formula  symmetry  case  theory  remark  result
Sn2SSe  R-3m  -  DFT (PBE)  doubtful: it includes the strain energy of another functional's geometry  formation energy -0.4 eV/atom
monoclinic GeSiO₄  C2  +2.4% uniaxial strain along [100]  DFT (PBE)  doubtful  hole mass (harmonic mean over directions) 2.012 m_e
trigonal MoReS₃Se  P3m1  -  HSE06 hybrid DFT  -  net magnetic moment 0.1 μB/atom
Ta2O5  Cm  +0.75% shear strain between [001] and [010]  DFT (PBEsol)  -  mean electron effective mass 2.39 m_e
monoclinic TiNbAl₆  C2/m  at 8 GPa  LAK  -  theoretical band gap 0.0 eV
tetragonal GeSi₅N₈  I-4  -  DFT (PBEsol)  -  density 3.904 g/cm³; mean distance to the nearest neighbour 1.750 Å; lattice constant a 6.499 Å; lattice constant c 6.548 Å; mean distance from the Ge site to its 4 nearest neighbours 1.833 Å
trigonal In₄PSb₃  P3m1  -0.8% biaxial strain in the (0001) plane  DFT-LDA  -  density of states within about 0.2 eV of the Fermi level 0.059 states/eV per atom
orthorhombic Cr₃Fe₃Ga₂  Amm2  on the lattice of Cr3Fe3Sn2  DFT (PBEsol)  -  net magnetic moment 0.8 μB/atom
monoclinic SiSn  Cm  -3% uniaxial strain along [010]  SevenNet-l3i5 (machine-learned potential)  -  volume 27 Å³/atom
TiSnS₂Se₂  -  atomically thin sheet, +3% biaxial strain in its plane  revPBE  -  work function 5.9 eV
Ni6GaSn  P-6m2  +3.6% biaxial strain in the (0001) plane, other dimensions held  DFT (PBE)  -  energy relative to the unstrained cell 33.45 meV/atom; mean in-plane stress, positive in tension 11.44 GPa
tetragonal Ba₃AlNbO₇  I4mm  -  DFT (PBEsol)  doubtful: the gap is so narrow that the bands may be inverted  mean electron effective mass 0.41 m_e